Simulation summary

Cs2VF6 (Cmcm)
functional: r2SCAN+U
density: 4.35 g cm⁻³
energy relative to the most stable decomposition products: -38 meV atom⁻¹

tetragonal lead tetrafluoride (PbF₄) (I4₁/amd, #141)
functional: r2SCAN meta-GGA
density: 7.11 g cm⁻³
energy relative to the most stable decomposition products: -210 meV atom⁻¹
atomisation energy per atom: 3.33 eV atom⁻¹
experiment: PbF4 (I4/mmm): cohesive energy 3.02 eV per atom (heats of formation); PbF4 (tetragonal, I4/mmm): density 6.7 g/cm³ (298 K)

cubic KTmPt₄ (F4̄3m, #216)
functional: r2SCAN meta-GGA
density: 14.64 g cm⁻³
total density of states (TDOS) at EF: 0.813 per eV per atom

orthorhombic Eu₃HF₅ (Imm2, #44)
functional: r2SCAN meta-GGA
density: 6.31 g cm⁻³
energy relative to the most stable decomposition products: 7 meV atom⁻¹
atomisation energy per atom: 4.99 eV atom⁻¹

cubic LiRaI₃ (Pm3̄m, #221)
functional: r2SCAN+rVV10
density: 5.68 g cm⁻³
energy relative to the most stable decomposition products: 94 meV atom⁻¹
atomisation energy per atom: 3.22 eV atom⁻¹

TaFeGe (Ima2), no spin
functional: r2SCAN meta-GGA
density: 12.35 g cm⁻³
atomisation energy per atom: 5.62 eV atom⁻¹
total density of states (TDOS) at EF: 0.63 per eV per atom

tetragonal CaAl₂ThO₆ (I4̄2m, #121)
functional: r2SCAN meta-GGA
density: 6.73 g cm⁻³
atomisation energy per atom: 6.78 eV atom⁻¹

rhombohedral AgPa(BO₃)₂ (R3̄, #148)
functional: r2SCAN meta-GGA
density: 6.01 g cm⁻³
energy relative to the most stable decomposition products: 54 meV atom⁻¹
atomisation energy per atom: 6.48 eV atom⁻¹

wulfenite (lead molybdate)
functional: r2SCAN+U
density: 6.79 g cm⁻³
energy relative to the most stable decomposition products: -85 meV atom⁻¹
experiment: density 6.92 g/cm³ (scheelite)

orthorhombic NbO₂I (Pnma, #62)
functional: r2SCAN+rVV10
density: 4.94 g cm⁻³
energy relative to the most stable decomposition products: 49 meV atom⁻¹
atomisation energy per atom: 5.67 eV atom⁻¹

cubic lithium thioantimonate (Li₃SbS₄) (P4̄3m, #215)
functional: r2SCAN meta-GGA
density: 2.59 g cm⁻³
atomisation energy per atom: 3.36 eV atom⁻¹

orthorhombic CsSnBi (Imm2, #44)
functional: r2SCAN+rVV10
density: 6.14 g cm⁻³
energy relative to the most stable decomposition products: -11 meV atom⁻¹
atomisation energy per atom: 2.66 eV atom⁻¹

tetragonal Ag₂CrF₆ (P4₂/mnm, #136)
functional: r2SCAN+U
density: 5.01 g cm⁻³
energy relative to the most stable decomposition products: 17 meV atom⁻¹
total density of states (TDOS) at EF: 0.52 per eV per atom

Li3SrTaO5 (P-1)
functional: r2SCAN meta-GGA
density: 4.84 g cm⁻³
atomisation energy per atom: 5.58 eV atom⁻¹

tetragonal sodium manganese dioxide (NaMnO₂) (I4₁/a, #88)
functional: DFT (PBE)
density: 4.13 g cm⁻³
energy relative to the most stable decomposition products: 67 meV atom⁻¹
atomisation energy per atom: 4.47 eV atom⁻¹
experiment: NaMnO2 (β, Pmmn): density 4.2 g/cm³

GdB3O6 (P21)
functional: r2SCAN meta-GGA
density: 5.58 g cm⁻³
energy relative to the most stable decomposition products: 17 meV atom⁻¹
atomisation energy per atom: 6.89 eV atom⁻¹